Calculated properties

According to r2SCAN+rVV10, the hexagonal cobalt(0001)/α-Al(111) interface has a work of separation per unit area of 3.56 J m⁻², a d_min (film–substrate) of 2.28 angstrom and a contact potential V_c of 1.05 eV.
At the r2SCAN+rVV10 level, the monoclinic Nb6C5(11-1)/cubic indium phosphide (110) interface (remark: this method failed a lab check: work of separation) shows a work of separation per unit area of 2.23 J m⁻².
At the r2SCAN+rVV10 level, Fm-3m Ir(111) on Fm-3m Pd(111), fit 2 shows a work of separation per unit area of 4.26 J m⁻², a d_min (film–substrate) of 2.52 angstrom and a contact potential V_c of 0.254 eV.
At the r2SCAN+rVV10 level, the hexagonal rhenium(0001)/fcc copper(111) interface shows a work of separation per unit area of 3.97 J m⁻², a d_min (film–substrate) of 2.48 angstrom and a contact potential V_c of -0.0530 eV.
According to r2SCAN+rVV10, the hexagonal AuSn(10-11)/antiperovskite Ti3InN(100) interface has a work of separation per unit area of 2.67 J m⁻², a d_min (film–substrate) of 2.60 angstrom and a contact potential V_c of 0.986 eV.
According to r2SCAN+rVV10, the cubic sodium chloride (100)/tetragonal InPS4(100) interface has a work of separation per unit area of 0.117 J m⁻², a d_min (film–substrate) of 3.19 angstrom and an interface dipole (ID) of 0.0957 eV.
According to r2SCAN+rVV10, Fm-3m NaCl(100) on Pbca PdS2(001) has a work of separation per unit area of 0.346 J m⁻², a d_min (film–substrate) of 2.98 angstrom and an interface dipole (ID) of -0.246 eV.
According to r2SCAN+rVV10, the tetragonal Ta5Ge3(101)/hexagonal vanadium aluminum carbide (0001) interface has a work of separation per unit area of 4.91 J m⁻², a d_min (film–substrate) of 2.52 angstrom and a contact potential V_c of -0.612 eV.
At the r2SCAN+rVV10 level, C2221 BaNb2O6(010) on F-43m LuNiSb(110) shows a work of separation per unit area of 1.31 J m⁻², a d_min (film–substrate) of 1.98 angstrom and an interface dipole (ID) of -0.0131 eV.
At the r2SCAN+rVV10 level, P-3m1 SnS2(0001) on I-42d AgAlTe2(101) shows a work of separation per unit area of 0.173 J m⁻², a d_min (film–substrate) of 3.50 angstrom and an interface dipole (ID) of 0.137 eV.
At the r2SCAN+rVV10 level, the silica(100) (P4_12_12)/monoclinic hafnium oxide (10-1) interface shows a work of separation per unit area of 3.22 J m⁻², a d_min (film–substrate) of 1.63 angstrom and an interface dipole (ID) of 5.35 eV.
At the r2SCAN+rVV10 level, the rock-salt potassium fluoride (100)/tetragonal tribarium silicate (001) interface shows a work of separation per unit area of 0.508 J m⁻², a d_min (film–substrate) of 2.64 angstrom and an interface dipole (ID) of 0.648 eV.
According to r2SCAN+rVV10, Fm-3m TiN(100) on Fm-3m Li3Sb(100) (remark: this method failed a lab check: work of separation) has a work of separation per unit area of 0.968 J m⁻².
At the r2SCAN+rVV10 level, the cubic strontium titanate (100)/tetragonal zirconia(001) interface shows a work of separation per unit area of 1.68 J m⁻², a d_min (film–substrate) of 1.92 angstrom and an interface dipole (ID) of -0.746 eV.
According to r2SCAN+rVV10, the hexagonal titanium(0001)/orthorhombic antimony trisulfide (101) interface (remark: this method failed a lab check: work of separation) has a work of separation per unit area of 3.53 J m⁻².
At the r2SCAN+rVV10 level, the hexagonal beryllium(0001)/rock-salt magnesium oxide (100) interface (remark: this method failed a lab check: work of separation) shows a work of separation per unit area of 0.653 J m⁻².
According to r2SCAN+rVV10, the trigonal magnesium chloride (0001)/wurtz-stannite Cu2CdSiS4(010) interface has a work of separation per unit area of 0.212 J m⁻², a d_min (film–substrate) of 3.51 angstrom and an interface dipole (ID) of -0.106 eV.
At the r2SCAN+rVV10 level, C2/c Pd5B2(201) on R3c ZnSnO3(11-20) (remark: this method failed a lab check: work of separation) shows a work of separation per unit area of 2.25 J m⁻².
According to r2SCAN+rVV10, the cubic lithium chloride (100)/rock-salt nickel oxide (100) interface has a work of separation per unit area of 0.476 J m⁻², a d_min (film–substrate) of 2.02 angstrom and an interface dipole (ID) of -0.148 eV.
According to r2SCAN+rVV10, niobium(110) on top of zirconia(001) (baddeleyite type) (remark: this method failed a lab check: a work of adhesion's change between two substrates) has an interface separation energy of 2.42 J m⁻², a W_adh (upper limit 2 × metal surface energy) of 2.42 J m⁻² and a contact angle (CA) of 91.3 deg.
According to r2SCAN+rVV10, the cubic niobium carbide (100)/body-centered tetragonal indium(110) interface has a work of separation per unit area of 1.07 J m⁻², a d_min (film–substrate) of 2.57 angstrom and a contact potential V_c of -0.379 eV.
At the r2SCAN+rVV10 level, the fcc platinum(111)/antifluorite lithium oxide (111) interface (remark: this method failed a lab check: work of separation) shows a work of separation per unit area of 0.842 J m⁻².
At the r2SCAN+rVV10 level, P6/mmm LaZn5(10-10) on R-3m CdCl2(0001) (remark: this method failed a lab check: work of separation) shows a work of separation per unit area of 0.994 J m⁻².
According to r2SCAN+rVV10, the scheelite-type zirconium germanate (001)/scheelite-type hafnium germanate (001) interface has a work of separation per unit area of 2.83 J m⁻², a d_min (film–substrate) of 2.25 angstrom and an interface dipole (ID) of -0.180 eV.